Relaxed structures from a DFT study of Sn(NMe2)4 adsorbed on Ge(100)-(2×1), with one OH and one H on each dimer, and every OH on the same side of the row

They can include metastable forms and reference structures, such as a clean host or a free molecule. Learned potentials proposed many of the starting structures, and made any amorphous part.

A slab (C8Ge56H48N4O4Sn), relaxed in r2SCAN+rVV10 with the first 32 atoms held:
121
Lattice="11.3135 0 0 0 11.3135 0 0 0 35" pbc="T T F"
H 3.679 0.85 5.012
H 9.329 0.845 5
H 4.81 1.982 5.005
H 10.466 1.981 5.005
H 0.845 3.673 5
H 6.507 3.678 5.011
H 1.98 4.81 5.005
H 7.639 4.811 5.005
H 3.673 6.502 5
H 9.335 6.507 5.012
H 4.809 7.638 5.005
H 10.467 7.639 5.005
H 0.85 9.335 5.012
H 6.502 9.33 5
H 1.982 10.467 5.005
H 7.637 10.466 5.005
Ge 2.828 0 5.94
Ge 8.485 0 5.94
Ge 0 2.828 5.94
Ge 5.657 2.828 5.94
Ge 2.828 5.657 5.94
Ge 8.485 5.657 5.94
Ge 0 8.485 5.94
Ge 5.657 8.485 5.94
Ge 1.414 1.414 7.354
Ge 7.071 1.414 7.354
Ge 4.243 4.243 7.354
Ge 9.899 4.243 7.354
Ge 1.414 7.071 7.354
Ge 7.071 7.071 7.354
Ge 4.243 9.899 7.354
Ge 9.899 9.899 7.354
Ge 11.293 0.02 8.759
Ge 8.496 2.816 8.763
Ge 2.808 2.85 8.756
Ge 0.021 5.638 8.759
Ge 5.636 5.681 8.765
Ge 2.854 8.461 8.76
Ge 8.462 8.503 8.758
Ge 5.676 11.292 8.761
Ge 4.245 1.421 10.089
Ge 7.069 4.255 10.109
Ge 9.898 7.07 10.09
Ge 1.418 9.895 10.085
Ge 9.889 1.413 10.24
Ge 1.426 4.251 10.244
Ge 7.059 9.883 10.247
Ge 4.249 7.075 10.261
Ge 0.007 8.478 11.45
Ge 2.846 11.298 11.447
Ge 5.646 2.838 11.471
Ge 8.496 5.664 11.48
Ge -0.001 2.836 11.673
Ge 2.837 5.664 11.718
Ge 5.662 8.477 11.739
Ge 8.473 11.298 11.683
Ge 1.479 1.344 12.947
Ge 6.991 1.467 12.983
Ge 4.316 4.186 13.049
Ge 9.855 4.31 13.004
Ge 1.337 7.142 13.012
Ge 9.953 9.811 12.98
Ge 4.168 9.977 13.036
Ge 7.16 6.993 13.057
Ge 3.323 2.295 14.234
Ge 8.023 3.277 14.234
Ge 0.507 10.808 14.198
Ge 5.122 0.554 14.27
Ge 6.271 5.054 14.273
Ge 10.811 6.16 14.286
Ge 9.053 7.957 14.303
Ge 2.267 9.029 14.255
H 6.169 9.303 15.499
H 5.326 7.746 15.562
H 5.482 0.263 15.735
H 8.372 2.885 15.677
H 11.203 5.784 15.726
H 2.553 8.705 15.729
O 0.14 0.091 15.861
O 2.811 2.741 15.906
O 6.023 5.455 15.999
O 8.817 8.562 15.956
H 2.102 2.152 16.195
C 5.616 8.615 16.153
H 10.839 10.81 16.308
H 3.442 6.69 16.354
H 7.987 8.237 16.42
H 5.224 5.066 16.485
H 4.708 9.142 16.481
H 2.493 5.231 16.679
C 3.104 6.015 17.143
H 8.639 6.213 17.121
H 8.515 4.452 17.304
N 6.474 8.215 17.259
H 7.229 10.15 17.537
N 4.248 5.393 17.801
C 8.634 5.401 17.849
H 2.456 6.587 17.824
C 6.748 9.363 18.129
H 3.21 3.661 18.324
H 9.621 5.386 18.332
Sn 5.893 6.561 18.378
H 5.841 9.785 18.583
C 3.827 4.426 18.807
N 7.608 5.611 18.848
H 7.436 9.076 18.926
H 4.696 3.931 19.246
H 7.391 3.558 19.403
H 3.246 4.878 19.623
H 3.303 7.298 19.742
C 7.57 4.555 19.84
N 5.335 7.154 20.249
H 8.53 4.506 20.371
H 3.975 8.79 20.422
C 4.011 7.689 20.475
H 6.79 4.752 20.579
H 7.298 7.272 20.971
C 6.302 7.657 21.199
H 6.355 8.759 21.212
H 3.643 7.405 21.471
H 6.042 7.337 22.219

A slab (C8Ge56H48N4O4Sn), relaxed in r2SCAN+rVV10 with the first 32 atoms held:
121
Lattice="11.3135 0 0 0 11.3135 0 0 0 35" pbc="T T F"
H 3.679 0.85 5.012
H 9.329 0.845 5
H 4.81 1.982 5.005
H 10.466 1.981 5.005
H 0.845 3.673 5
H 6.507 3.678 5.011
H 1.98 4.81 5.005
H 7.639 4.811 5.005
H 3.673 6.502 5
H 9.335 6.507 5.012
H 4.809 7.638 5.005
H 10.467 7.639 5.005
H 0.85 9.335 5.012
H 6.502 9.33 5
H 1.982 10.467 5.005
H 7.637 10.466 5.005
Ge 2.828 0 5.94
Ge 8.485 0 5.94
Ge 0 2.828 5.94
Ge 5.657 2.828 5.94
Ge 2.828 5.657 5.94
Ge 8.485 5.657 5.94
Ge 0 8.485 5.94
Ge 5.657 8.485 5.94
Ge 1.414 1.414 7.354
Ge 7.071 1.414 7.354
Ge 4.243 4.243 7.354
Ge 9.899 4.243 7.354
Ge 1.414 7.071 7.354
Ge 7.071 7.071 7.354
Ge 4.243 9.899 7.354
Ge 9.899 9.899 7.354
Ge 11.293 0.021 8.76
Ge 2.808 2.849 8.757
Ge 8.498 2.816 8.763
Ge 0.021 5.636 8.758
Ge 5.637 5.681 8.765
Ge 2.854 8.463 8.759
Ge 8.462 8.502 8.758
Ge 5.675 11.291 8.761
Ge 4.241 1.417 10.089
Ge 7.072 4.257 10.108
Ge 9.898 7.067 10.088
Ge 1.422 9.899 10.086
Ge 9.892 1.416 10.242
Ge 1.423 4.247 10.245
Ge 7.059 9.883 10.246
Ge 4.249 7.076 10.26
Ge 0.013 8.474 11.441
Ge 5.65 2.831 11.46
Ge 8.497 5.666 11.484
Ge 2.842 11.302 11.46
Ge -0.001 2.836 11.684
Ge 2.833 5.664 11.711
Ge 5.66 8.478 11.739
Ge 8.474 11.298 11.678
Ge 1.475 1.345 12.973
Ge 6.991 1.464 12.979
Ge 4.316 4.181 13.026
Ge 9.853 4.314 13.013
Ge 1.337 7.142 13.01
Ge 9.959 9.809 12.961
Ge 4.168 9.976 13.042
Ge 7.159 6.998 13.06
Ge 3.334 2.304 14.237
Ge 8.017 3.275 14.234
Ge 0.5 10.793 14.208
Ge 5.126 0.553 14.273
Ge 6.26 5.051 14.254
Ge 10.811 6.17 14.291
Ge 9.052 7.974 14.298
Ge 2.272 9.022 14.261
H 5.363 7.766 15.642
H 5.491 0.267 15.738
H 8.357 2.875 15.677
H 11.226 5.797 15.724
H 2.569 8.687 15.731
H 6.155 9.351 15.651
O 0.08 0.028 15.872
O 2.865 2.804 15.907
O 8.804 8.648 15.925
O 5.969 5.462 15.975
H 2.181 2.214 16.247
C 5.639 8.61 16.276
H 10.736 10.749 16.261
H 8.014 8.279 16.424
H 5.2 5.033 16.464
H 3.537 6.751 16.515
H 8.56 5.11 16.589
H 4.721 9.086 16.653
H 2.504 5.356 16.849
C 3.19 6.082 17.303
N 6.536 8.174 17.339
H 9.006 6.617 17.411
C 8.805 5.557 17.568
H 7.266 10.108 17.695
H 9.736 5.089 17.911
N 4.316 5.365 17.895
H 2.616 6.677 18.029
H 7.246 3.336 18.108
C 6.81 9.284 18.256
H 3.168 3.711 18.432
Sn 6.058 6.428 18.372
N 7.78 5.367 18.573
H 5.906 9.669 18.749
C 7.617 3.968 18.932
C 3.857 4.419 18.904
H 7.516 8.974 19.029
H 8.584 3.557 19.247
H 4.695 3.854 19.313
H 3.336 4.904 19.742
H 6.93 3.874 19.777
H 3.674 7.285 19.977
N 5.703 6.879 20.328
C 4.462 7.519 20.697
H 4.545 8.618 20.759
H 7.704 6.711 20.907
C 6.78 7.184 21.242
H 6.96 8.268 21.345
H 4.12 7.169 21.682
H 6.549 6.803 22.247

A slab (C8Ge56H48N4O4Sn), relaxed in r2SCAN+rVV10 with the first 32 atoms held:
121
Lattice="11.3135 0 0 0 11.3135 0 0 0 35" pbc="T T F"
H 3.679 0.85 5.012
H 9.329 0.845 5
H 4.81 1.982 5.005
H 10.466 1.981 5.005
H 0.845 3.673 5
H 6.507 3.678 5.011
H 1.98 4.81 5.005
H 7.639 4.811 5.005
H 3.673 6.502 5
H 9.335 6.507 5.012
H 4.809 7.638 5.005
H 10.467 7.639 5.005
H 0.85 9.335 5.012
H 6.502 9.33 5
H 1.982 10.467 5.005
H 7.637 10.466 5.005
Ge 2.828 0 5.94
Ge 8.485 0 5.94
Ge 0 2.828 5.94
Ge 5.657 2.828 5.94
Ge 2.828 5.657 5.94
Ge 8.485 5.657 5.94
Ge 0 8.485 5.94
Ge 5.657 8.485 5.94
Ge 1.414 1.414 7.354
Ge 7.071 1.414 7.354
Ge 4.243 4.243 7.354
Ge 9.899 4.243 7.354
Ge 1.414 7.071 7.354
Ge 7.071 7.071 7.354
Ge 4.243 9.899 7.354
Ge 9.899 9.899 7.354
Ge 11.292 0.024 8.756
Ge 2.809 2.848 8.758
Ge 8.498 2.823 8.765
Ge 0.018 5.63 8.759
Ge 5.64 5.679 8.764
Ge 2.864 8.46 8.756
Ge 8.46 8.504 8.758
Ge 5.668 11.292 8.763
Ge 4.239 1.418 10.101
Ge 7.069 4.259 10.118
Ge 9.883 7.055 10.085
Ge 1.432 9.905 10.067
Ge 9.895 1.422 10.237
Ge 1.421 4.242 10.246
Ge 7.053 9.884 10.246
Ge 4.258 7.072 10.26
Ge 0.028 8.463 11.394
Ge 5.655 2.828 11.472
Ge 8.474 5.678 11.51
Ge 2.826 11.309 11.468
Ge 8.467 -0.001 11.664
Ge 0 2.832 11.694
Ge 2.848 5.648 11.701
Ge 5.665 8.474 11.749
Ge 9.981 9.816 12.883
Ge 1.471 1.347 13.008
Ge 7.003 1.472 12.999
Ge 4.329 4.181 13.035
Ge 9.841 4.31 13.012
Ge 1.357 7.147 12.97
Ge 4.165 9.979 13.03
Ge 7.151 7.012 13.122
Ge 10.84 6.17 14.246
Ge 2.268 9.022 14.243
Ge 0.477 10.767 14.2
Ge 5.135 0.539 14.274
Ge 3.346 2.305 14.258
Ge 8.005 3.301 14.262
Ge 6.229 5.059 14.329
Ge 9.121 8.001 14.252
H 5.052 8.164 15.406
H 5.518 0.213 15.728
H 8.372 2.916 15.706
H 11.265 5.831 15.686
H 2.557 8.668 15.709
O 2.861 2.773 15.927
O 8.992 8.752 15.877
O 11.239 11.147 15.873
O 5.849 5.181 16.055
H 6.577 8.781 16.07
H 10.536 10.519 16.099
H 2.153 2.198 16.237
C 5.543 8.526 16.32
H 5.773 6.093 16.469
H 8.872 8.082 16.621
H 5.02 9.444 16.624
H 3.551 6.796 16.951
H 7.844 5.406 17.226
H 9.615 5.481 17.195
N 5.492 7.489 17.349
C 8.726 5.724 17.787
C 4.113 7.245 17.778
H 7.014 11.082 17.835
N 8.691 7.17 18.041
H 8.52 10.171 17.966
H 3.599 8.171 18.074
H 10.769 7.385 18.229
C 7.728 10.643 18.549
H 4.087 6.551 18.617
H 8.781 5.138 18.716
C 9.864 7.579 18.816
Sn 6.882 7.778 18.845
H 9.828 8.646 19.04
H 8.171 0.155 19.121
H 5.683 5.057 19.145
N 7.103 9.693 19.461
H 5.208 10.689 19.458
H 9.958 7.029 19.764
C 5.964 10.282 20.149
C 5.968 5.252 20.182
H 6.837 4.616 20.411
N 6.238 6.663 20.401
H 5.141 4.92 20.823
H 5.475 9.547 20.791
H 6.302 11.11 20.784
C 6.754 6.93 21.731
H 7.009 7.985 21.843
H 7.652 6.337 21.966
H 5.995 6.685 22.486

A slab (C8Ge56H48N4O4Sn), relaxed in r2SCAN+rVV10 with the first 32 atoms held:
121
Lattice="11.3135 0 0 0 11.3135 0 0 0 35" pbc="T T F"
H 3.679 0.85 5.012
H 9.329 0.845 5
H 4.81 1.982 5.005
H 10.466 1.981 5.005
H 0.845 3.673 5
H 6.507 3.678 5.011
H 1.98 4.81 5.005
H 7.639 4.811 5.005
H 3.673 6.502 5
H 9.335 6.507 5.012
H 4.809 7.638 5.005
H 10.467 7.639 5.005
H 0.85 9.335 5.012
H 6.502 9.33 5
H 1.982 10.467 5.005
H 7.637 10.466 5.005
Ge 2.828 0 5.94
Ge 8.485 0 5.94
Ge 0 2.828 5.94
Ge 5.657 2.828 5.94
Ge 2.828 5.657 5.94
Ge 8.485 5.657 5.94
Ge 0 8.485 5.94
Ge 5.657 8.485 5.94
Ge 1.414 1.414 7.354
Ge 7.071 1.414 7.354
Ge 4.243 4.243 7.354
Ge 9.899 4.243 7.354
Ge 1.414 7.071 7.354
Ge 7.071 7.071 7.354
Ge 4.243 9.899 7.354
Ge 9.899 9.899 7.354
Ge 11.295 0.021 8.757
Ge 2.809 2.848 8.758
Ge 8.5 2.812 8.765
Ge 0.02 5.638 8.758
Ge 5.639 5.679 8.761
Ge 2.853 8.461 8.762
Ge 8.46 8.505 8.758
Ge 5.676 11.293 8.761
Ge 4.244 1.417 10.093
Ge 7.07 4.254 10.106
Ge 9.894 7.071 10.086
Ge 1.418 9.901 10.087
Ge 9.895 1.407 10.243
Ge 1.421 4.245 10.242
Ge 7.06 9.889 10.25
Ge 4.254 7.07 10.256
Ge 11.311 8.486 11.442
Ge 5.65 2.836 11.467
Ge 8.493 5.666 11.477
Ge 2.849 11.296 11.458
Ge 0.002 2.828 11.682
Ge 2.84 5.654 11.703
Ge 5.664 8.475 11.733
Ge 8.477 11.299 11.693
Ge 1.487 1.342 12.969
Ge 6.996 1.476 12.987
Ge 4.314 4.177 13.04
Ge 9.845 4.305 13
Ge 1.347 7.15 12.974
Ge 9.953 9.809 12.998
Ge 4.174 9.963 13.04
Ge 7.168 7.007 13.054
Ge 3.351 2.278 14.248
Ge 7.994 3.309 14.246
Ge 10.843 6.15 14.249
Ge 0.518 10.794 14.208
Ge 5.148 0.527 14.271
Ge 6.232 5.104 14.265
Ge 9.073 7.939 14.319
Ge 2.273 9.012 14.253
H 5.538 0.221 15.725
H 8.37 2.908 15.684
H 11.305 5.762 15.662
H 2.546 8.653 15.716
H 4.857 7.985 15.828
O 0.139 0.053 15.878
O 2.882 2.72 15.934
O 5.885 5.619 15.944
O 8.808 8.527 15.978
H 2.153 2.159 16.225
H 10.809 10.781 16.295
H 6.371 8.648 16.472
H 5.471 4.929 16.553
H 8.449 7.836 16.609
H 4.865 9.56 16.645
C 5.3 8.553 16.661
H 8.491 5.045 16.838
H 9.928 5.935 17.358
H 3.02 7.367 17.627
C 8.932 5.601 17.668
H 5.682 2.428 17.783
H 7.144 3.421 17.775
N 8.11 6.767 17.981
N 5.054 7.962 17.96
N 5.352 4.455 18.175
C 6.189 3.267 18.278
H 3.567 3.384 18.329
C 3.647 7.956 18.317
H 3.26 8.983 18.304
H 9.07 4.914 18.517
Sn 6.143 6.361 18.53
H 3.409 5.111 18.657
H 9.729 7.909 18.668
C 4.052 4.242 18.806
C 8.75 7.573 19.027
H 8.148 8.46 19.237
H 6.391 2.96 19.315
H 3.515 7.559 19.327
H 4.126 4.05 19.886
H 8.901 7.026 19.968
H 5.677 8.613 20.492
N 5.933 6.537 20.552
H 6.32 4.508 20.915
C 5.97 7.832 21.195
C 6.361 5.471 21.427
H 6.968 8.084 21.592
H 7.389 5.608 21.806
H 5.271 7.859 22.043
H 5.704 5.403 22.307

A slab (C8Ge56H48N4O4Sn), relaxed in r2SCAN+rVV10 with the first 32 atoms held:
121
Lattice="11.3135 0 0 0 11.3135 0 0 0 35" pbc="T T F"
H 3.679 0.85 5.012
H 9.329 0.845 5
H 4.81 1.982 5.005
H 10.466 1.981 5.005
H 0.845 3.673 5
H 6.507 3.678 5.011
H 1.98 4.81 5.005
H 7.639 4.811 5.005
H 3.673 6.502 5
H 9.335 6.507 5.012
H 4.809 7.638 5.005
H 10.467 7.639 5.005
H 0.85 9.335 5.012
H 6.502 9.33 5
H 1.982 10.467 5.005
H 7.637 10.466 5.005
Ge 2.828 0 5.94
Ge 8.485 0 5.94
Ge 0 2.828 5.94
Ge 5.657 2.828 5.94
Ge 2.828 5.657 5.94
Ge 8.485 5.657 5.94
Ge 0 8.485 5.94
Ge 5.657 8.485 5.94
Ge 1.414 1.414 7.354
Ge 7.071 1.414 7.354
Ge 4.243 4.243 7.354
Ge 9.899 4.243 7.354
Ge 1.414 7.071 7.354
Ge 7.071 7.071 7.354
Ge 4.243 9.899 7.354
Ge 9.899 9.899 7.354
Ge 11.292 0.024 8.755
Ge 2.808 2.847 8.76
Ge 8.494 2.826 8.762
Ge 0.018 5.631 8.762
Ge 5.641 5.682 8.763
Ge 2.868 8.456 8.753
Ge 8.46 8.502 8.761
Ge 5.67 11.291 8.766
Ge 4.239 1.42 10.103
Ge 7.069 4.264 10.117
Ge 9.884 7.055 10.092
Ge 1.433 9.896 10.058
Ge 9.885 1.421 10.228
Ge 1.424 4.245 10.251
Ge 4.263 7.074 10.262
Ge 7.052 9.879 10.253
Ge 0.033 8.462 11.397
Ge 5.657 2.837 11.472
Ge 8.471 5.679 11.52
Ge 2.831 11.292 11.457
Ge 8.465 -0.001 11.663
Ge 11.297 2.833 11.68
Ge 2.861 5.651 11.705
Ge 5.669 8.469 11.768
Ge 9.979 9.813 12.879
Ge 1.446 1.327 12.963
Ge 7.002 1.481 12.993
Ge 4.348 4.195 13.046
Ge 9.838 4.31 13.017
Ge 1.376 7.152 12.971
Ge 4.165 9.978 13.046
Ge 7.175 7.022 13.154
Ge 3.305 2.301 14.191
Ge 10.858 6.169 14.231
Ge 0.471 10.767 14.198
Ge 5.116 0.569 14.258
Ge 8.021 3.284 14.285
Ge 9.159 8.009 14.287
Ge 2.269 9.023 14.262
Ge 6.269 5.067 14.363
H 5.946 8.18 15.419
H 4.222 6.764 15.596
H 5.461 0.315 15.732
H 8.43 2.802 15.681
H 11.256 5.817 15.684
H 2.564 8.644 15.724
H 3.562 5.119 15.797
O 2.764 2.743 15.862
O 9.124 8.795 15.886
O 11.23 11.189 15.855
H 2.029 2.177 16.129
H 10.532 10.557 16.095
H 5.062 3.256 16.247
N 5.646 5.317 16.201
C 4.271 5.854 16.193
H 4.813 9.296 16.191
H 6.557 9.644 16.193
O 8.3 5.545 16.285
C 5.809 8.841 16.282
H 9.236 5.735 16.412
H 9.209 8.189 16.712
C 5.63 3.979 16.84
H 6.649 3.622 16.976
H 3.974 6.107 17.213
N 5.907 8.107 17.518
Sn 7.198 6.547 17.646
H 5.141 4.049 17.812
H 10.173 5.732 18.212
N 9.028 7.515 18.183
H 8.228 9.432 18.467
C 5.615 8.941 18.667
H 4.542 9.181 18.692
H 6.159 9.897 18.651
C 10.052 6.662 18.773
H 11.022 7.177 18.769
C 8.897 8.735 18.97
H 9.875 9.223 19.063
H 8.423 4.302 19.212
N 6.727 5.538 19.34
H 6.914 3.429 19.514
H 4.83 6.422 19.534
H 5.867 8.435 19.601
C 7.465 4.359 19.732
H 4.833 4.667 19.774
H 9.826 6.393 19.816
C 5.412 5.592 19.937
H 8.52 8.553 19.988
H 7.671 4.367 20.812
H 5.484 5.731 21.026
